crystal & case & functional & remark & principal ¹⁷⁷Hf hyperfine value (smallest in size) [MHz] & principal ¹⁷⁷Hf hyperfine value (middle in size) [MHz] & principal ¹⁷⁷Hf hyperfine value (largest in size) [MHz] \\
\hline
m-hafnium(IV) oxide & substitutional Ca on the Hf site paired with Cu in an interstitial position, charge +2, spin 1/2, about C1 symmetry, nucleus: Hf with 7 O at 2.05 to 2.21 Å, 3.54 Å from the atom with the most spin, mean of 2 alike & HSE & the isotropic part lacks core polarization & -8.79 & -9.80 & -10.6 \\